DFT results

* Co4Ni3 intermetallic in P6_3/m, No. 176, (0001) face, 9.9 Å slab: HSEsol magnetization M 1.5 μB per atom
* MnFe3Co in Imm2, (110) surface, 6.0 Å film: mBEEF magnetization M 2.7 μB per atom
* sodium lithium copper fluoride (NaLiCuF6) in P312, No. 149: HSE06 magnetization M 0.1 μB per atom
* Mn4VFeAl2 intermetallic in P4/mmm, No. 123: WC (remark: doubtful) magnetization M 0.6 μB per atom
* RhPdNiAl intermetallic in F-43m, No. 216, (110) face, 4.2 Å slab: HSE06 magnetization M 0.4 μB per atom
* potassium palladium cobalt sulfide (K2Pd2CoS4) in Fmmm, No. 69: HSE06 magnetization M 0.1 μB per atom
* CrMoRu6Al4 intermetallic in Amm2, No. 38: OFR2 magnetization M 0.1 μB per atom
* Co2Pt2NiAl intermetallic, (010) thin film, film thickness ~7 Å, plane indexed on the ordered lattice: PBEsol magnetization M 0.7 μB per atom